With DFT-PBEsol, we obtain for HfZr<sub>2</sub>TiO<sub>8</sub> (hafnium zirconium titanium oxide) (space group Pm, no. 6) (uniaxially strained by +2.4% along [100]) an a of 6.498 Å, a cell parameter along the b axis of 3.954 Å, a unit-cell parameter c of 9.234 Å, a mass density of 3.758 g/cc, a mean NN distance of 1.937 Å and a minimum distance from Zr to its nearest neighbors of 1.945 Å.

Calculations on elemental sodium (space group I4/mmm, no. 139) with DFT-PBEsol (remark: doubtful) yield an a of 4.186 Å and a unit-cell parameter c of 4.141 Å.